Formula & Space group & Theory & Result \\
\hline
MgIr3P2 & C2/m & r2SCAN & real part of the dielectric function at 633 nm 8.7; dielectric loss factor ε″ at 633 nm wavelength 19 \\
LaTaB4 & P6/mmm & r2SCAN & B–B nearest-neighbor distance 1.81 angstrom; shortest Ta–B distance 2.45 angstrom; shortest La–B distance 2.90 angstrom \\
ordered Ag3In0.2Ga0.8 & P4/mmm & r2SCAN & formation energy per atom 0.01 eV/atom \\
La3RhPd2In2Sn & Amm2 & r2SCAN & 5d orbital population per La atom (occupied states) 2.1; occupied La 5d band centre relative to EF -2.23 eV; 4f orbital population per La atom (occupied states) 0.2; occupied La 4f band centre relative to EF -1.68 eV; 4d orbital population per Rh atom (occupied states) 8.4; occupied Rh 4d band centre relative to EF -2.20 eV \\
Sr2BiRhO6 & C2/m & r2SCAN shifted to the HSE06 gap & index of refraction for b-polarized light (589 nm) 2.69; n(589 nm) at 10° from c 3.12; refractive index at 589 nm in a direction 46° from the a axis 3.62 \\
HgMnBr5 & P-1 & HSE06 & computed smallest valence-to-conduction band separation at the same k-point 1.30 eV; computed band gap with SOC 1.06 eV \\
Rb2AuH3 & C2/c & r2SCAN & VB1–VB2 splitting 0.00 eV \\
Hf2TiGa2 & P4/mbm & r2SCAN & D(EF) with spin-orbit interaction 0.58 per eV per atom \\
C3H9NOSi & P21/c & r2SCAN+rVV10 & hull distance 436 meV per atom; crystal binding energy relative to isolated atoms 3.95 eV/atom; ρ_calc 1.23 g/cc \\
Y3GaC & Pm-3m & r2SCAN & density of electronic states at εF 0.071 per eV per atom \\
Ni3B & I-4 & r2SCAN & L* value 81; a* coordinate in CIELAB color space 2; yellowness (b*) 8; C* (CIELAB color) 8 \\
Hf4MoGe3 & I4/mcm & r2SCAN & plasma energy 2.75 eV; root-mean-square Fermi velocity 3.92 ×10⁵ m/s; electrical resistivity times electron MFP 27.7 ×10⁻¹⁶ Ω m²; lowest plasma frequency ωp 2.48 eV; ħω_p (max) 3.22 eV; ρ × λ (best axis) 20.7 ×10⁻¹⁶ Ω m² \\